Simulation summary

According to DFT-PBEsol, Ta5Tl3 in No. 65 has a formation enthalpy of 0.4 eV atom⁻¹.
According to N12, Ba4SbTe2Cl in No. 139 (remark: doubtful: it includes the strain energy of another functional's geometry) has a formation enthalpy of -1.5 eV atom⁻¹.
According to PET-OMat-S (machine-learned potential), HgIn4As4Se in No. 160 has a formation enthalpy of -0.2 eV atom⁻¹.
At the SevenNet-0 (machine-learned potential) level, MoSi2-type OsAl2 shows a formation enthalpy of -0.6 eV atom⁻¹.
At the rev-vdW-DF2 level, Al3InB4Sb6As2 in No. 8 shows a formation enthalpy of 0.2 eV atom⁻¹.
According to WC, MoNi2Si3 in No. 26 (remark: doubtful: it includes the strain energy of another functional's geometry) has a formation enthalpy of -0.5 eV atom⁻¹.
According to DFT-HSE06, CaNi4Si2 in No. 136 (remark: doubtful: it includes the strain energy of another functional's geometry) has a formation enthalpy of -0.5 eV atom⁻¹.
According to DFT-HSE06, Ca2Zn7Cu5Ge4 in No. 42 has a formation enthalpy of -0.2 eV atom⁻¹.
According to r2SCAN+rVV10, Sr2NiCu in P63/mmc has a formation enthalpy of 0.0 eV atom⁻¹.
At the PET-OMAD-S (machine-learned potential) level, CaCu4P2 in No. 136 shows a formation enthalpy of -0.5 eV atom⁻¹.
According to DFT-r2SCAN, Ba2LiAg3In2Ge2 in No. 25 has a formation enthalpy of -0.3 eV atom⁻¹.
According to WC, LaRhCoAs2 in No. 129 (remark: doubtful: it includes the strain energy of another functional's geometry) has a formation enthalpy of -0.9 eV atom⁻¹.
According to DFT (LDA), Ti8CuNi2Pt in No. 139 (remark: doubtful: it includes the strain energy of another functional's geometry) has a formation enthalpy of -0.4 eV atom⁻¹.
According to DFT-HSE06, MgCd3Se4 in No. 215 has a formation enthalpy of -0.9 eV atom⁻¹.
At the DFT (LDA) level, CaPbBi2As2O12 in C2 (remark: doubtful: it includes the strain energy of another functional's geometry) shows a formation enthalpy of -1.6 eV atom⁻¹.
At the MACE-MPA-0 (machine-learned potential) level, Na2TiTeO6 in No. 148 shows a formation enthalpy of -2.1 eV atom⁻¹.
At the MACE-MPA-0+D3(BJ) (machine-learned potential) level, GaSiO3 in No. 162 shows a formation enthalpy of -2.5 eV atom⁻¹.
At the PET-OMat-S (machine-learned potential) level, Au4Cu4In in No. 87 (remark: doubtful: it relaxed to a cell whose proportions differ from the given one's by over 8%) shows a formation enthalpy of 0.0 eV atom⁻¹.
At the AM05 level, SrZnBiSb in No. 139 (remark: doubtful: it includes the strain energy of another functional's geometry) shows a formation enthalpy of -0.5 eV atom⁻¹.
According to DFT-HSE06, CsRbNa4AsP in C2 has a formation enthalpy of -0.4 eV atom⁻¹.
At the DFT-r2SCAN level, Fe2Ge in No. 139 shows a formation enthalpy of 0.0 eV atom⁻¹.
According to AM05, CaAu2GaAl in No. 119 (remark: doubtful: it includes the strain energy of another functional's geometry) has a formation enthalpy of -0.5 eV atom⁻¹.
According to DFT-PBEsol, Ra4Mg4Sb3PH4 in No. 156 has a formation enthalpy of -0.7 eV atom⁻¹.
According to DFT-PBEsol, YbPd2 in Fd-3m (remark: doubtful: two programs disagree under PBEsol) has a formation enthalpy of -0.7 eV atom⁻¹.
At the MACE-MPA-0 (machine-learned potential) level, RbSbS2 in No. 2 shows a formation enthalpy of -0.7 eV atom⁻¹.
At the PET-OMat-S+D3(BJ) (machine-learned potential) level, Cs2NaLi2Br5 in No. 12 shows a formation enthalpy of -1.9 eV atom⁻¹.
At the DFT-r2SCAN level, PbCdSn2Se4 in No. 12 shows a formation enthalpy of -0.5 eV atom⁻¹.
At the DFT-r2SCAN level, normal spinel manganese gallate (remark: not the ground state) shows a formation enthalpy of -2.1 eV atom⁻¹.
At the LAK level, PtNi3Ge4 in No. 6 (remark: doubtful: it includes the strain energy of another functional's geometry) shows a formation enthalpy of -0.2 eV atom⁻¹.
According to SevenNet-0 (machine-learned potential), Zr3Ta2AlC2 in No. 156 has a formation enthalpy of -0.5 eV atom⁻¹.
According to BLYP, Ba6Zn6Ge3SnSi2 in No. 189 (remark: doubtful: it includes the strain energy of another functional's geometry) has a formation enthalpy of -0.6 eV atom⁻¹.
At the DFT-r2SCAN level, WTi2VO8 in Cmmm (remark: not the ground state) shows a formation enthalpy of -2.9 eV atom⁻¹.